{"compound": "manganese at the Σ7 (321)[-111] symmetric tilt grain boundary in fcc rhodium", "system": "solute at the most compressed Rh site of the GB, 1 atom per 0.81 nm²", "method": "DFT-r2SCAN", "remark": "this method missed its lab check", "solute segregation energy, referenced to a substitutional site in bulk Rh (negative values favour segregation) [eV]": 0.01}